Crystal & Method & Remark & Result \\
\hline
gas-phase reaction [Al(iBu)3]2 → 2 Al(iBu)3 & ωB97M(2)//PBE0-D3(BJ) & - & ΔH_298K of dissociation 62.8 kJ mol⁻¹ \\
gas-phase reaction [Cd(NMe2)2]2 → 2 Cd(NMe2)2 & ωB97M(2)//PBE0-D3(BJ) & not checked against measurements & ΔH_298K of dissociation 137.8 kJ mol⁻¹ \\
gas-phase reaction [GaH2(SH)]2 → 2 GaH2(SH) & PBE0-D3(BJ) & not checked against measurements & ΔH_298K of dissociation 129.4 kJ mol⁻¹; reaction entropy ΔS_r (298 K, 1 bar) 181 J/(mol K) \\
the gas-phase reaction [ZnH(NEtMe)]2 → 2 ZnH(NEtMe) & ωB97M(2)//PBE0-D3(BJ) & not checked against measurements & ΔH_298K of dissociation 146.5 kJ mol⁻¹ \\
the gas-phase reaction [Sr(OH)2]2 → 2 Sr(OH)2 & ωB97M-V//PBE0-D3(BJ) & not checked against measurements & ΔH_298K of dissociation 248.8 kJ mol⁻¹; ΔG_rxn at 298 K and 1 bar 204 kJ mol⁻¹; ΔG_rxn at 500 K and 1 bar 172 kJ mol⁻¹; ΔG_rxn at 700 K and 1 bar 142 kJ mol⁻¹ \\
the gas-phase reaction [GaH2(OEt)]2 → 2 GaH2(OEt) & r²SCAN-D4//PBE0-D3(BJ) & not checked against measurements & ΔH_298K of dissociation 193.3 kJ mol⁻¹ \\
the gas-phase reaction [GaPh3]2 → 2 GaPh3 & PBE0-D3(BJ) & not checked against measurements; the dimer is a loose pair & ΔH_298K of dissociation 66.7 kJ mol⁻¹; reaction entropy ΔS_r (298 K, 1 bar) 210 J/(mol K) \\
the gas-phase reaction [Mg(OH)2]2 → 2 Mg(OH)2 & PBE0-D3(BJ) & not checked against measurements & ΔH_298K of dissociation 285.9 kJ mol⁻¹; reaction entropy ΔS_r (298 K, 1 bar) 186 J/(mol K) \\
the gas-phase reaction [Cu(OEt)]2 → 2 Cu(OEt) & r²SCAN-D4//PBE0-D3(BJ) & not checked against measurements & ΔH_298K of dissociation 243.4 kJ mol⁻¹ \\
gas-phase reaction [SnI2]2 → 2 SnI2 & CCSD(T)//PBE0-D3(BJ) & - & ΔH_298K of dissociation 105.9 kJ mol⁻¹ \\
gas-phase reaction Mo2Br8 → 2 MoBr4 & rev-vdW-DF2//PBE0-D3(BJ) & not checked against measurements; a ground state's spin is unsure & dissociation enthalpy (T = 298 K) 32.7 kJ mol⁻¹ \\
gas-phase reaction [Pb(NMe2)2]2 → 2 Pb(NMe2)2 & ωB97M(2)//PBE0-D3(BJ) & not checked against measurements & ΔH_298K of dissociation 148.8 kJ mol⁻¹ \\
gas-phase reaction [ZnCl(OH)]2 → 2 ZnCl(OH) & CCSD(T)//PBE0-D3(BJ) & not checked against measurements & ΔH_298K of dissociation 188.1 kJ mol⁻¹ \\
gas-phase reaction [Sc(OH)3]2 → 2 Sc(OH)3 & CCSD(T)//PBE0-D3(BJ) & not checked against measurements & ΔH_298K of dissociation 288.9 kJ mol⁻¹ \\
the gas-phase reaction [Zn(OH)2]2 → 2 Zn(OH)2 & r²SCAN-D4//PBE0-D3(BJ) & not checked against measurements & ΔH_298K of dissociation 144.7 kJ mol⁻¹ \\
the gas-phase reaction [InCl2(NH2)]2 → 2 InCl2(NH2) & r²SCAN-D4//PBE0-D3(BJ) & not checked against measurements & ΔH_298K of dissociation 239.2 kJ mol⁻¹ \\
the gas-phase reaction [InH]2 → 2 InH & PBE0-D3(BJ) & not checked against measurements & ΔH_298K of dissociation 124.0 kJ mol⁻¹; reaction entropy ΔS_r (298 K, 1 bar) 123 J/(mol K) \\
the gas-phase reaction Al2(CH3CH2CH2CH2)2(CH3)4 → 2 Al(CH3CH2CH2CH2)(CH3)2 & PBE0-D3(BJ) & not checked against measurements & dissociation enthalpy (T = 298 K) 89.9 kJ mol⁻¹; reaction entropy ΔS at T = 298 K and p = 1 bar 208 J/(mol K) \\
gas-phase reaction [Lu(NH2)3]2 → 2 Lu(NH2)3 & ωB97M(2)//PBE0-D3(BJ) & not checked against measurements & ΔH_298K of dissociation 297.1 kJ mol⁻¹ \\
the gas-phase reaction [V(NMe2)4]2 → 2 V(NMe2)4 & ωB97M-V//PBE0-D3(BJ) & not checked against measurements; a ground state's spin is unsure; the dimer is a loose pair & ΔH_298K of dissociation 20.2 kJ mol⁻¹; ΔG_rxn at 298 K and 1 bar -31 kJ mol⁻¹; ΔG_rxn at 500 K and 1 bar -69 kJ mol⁻¹; ΔG_rxn at 700 K and 1 bar -106 kJ mol⁻¹ \\
gas-phase reaction [BMe2(SMe)]2 → 2 BMe2(SMe) & PBE0-D3(BJ) & not checked against measurements & ΔH_298K of dissociation 50.0 kJ mol⁻¹; reaction entropy ΔS_r (298 K, 1 bar) 229 J/(mol K) \\
gas-phase reaction [Hf(NHMe)4]2 → 2 Hf(NHMe)4 & ωB97M-V//PBE0-D3(BJ) & not checked against measurements & ΔH_298K of dissociation 175.8 kJ mol⁻¹; ΔG_rxn at 298 K and 1 bar 98 kJ mol⁻¹; ΔG_rxn at 500 K and 1 bar 47 kJ mol⁻¹; ΔG_rxn at 700 K and 1 bar -2 kJ mol⁻¹ \\
gas-phase reaction [Cu(NH2)]2 → 2 Cu(NH2) & PBE0-D3(BJ) & not checked against measurements & ΔH_298K of dissociation 234.1 kJ mol⁻¹; reaction entropy ΔS_r (298 K, 1 bar) 179 J/(mol K) \\
gas-phase reaction [NbBr5]2 → 2 NbBr5 & r²SCAN-D4//PBE0-D3(BJ) & not checked against measurements & ΔH_298K of dissociation 38.0 kJ mol⁻¹ \\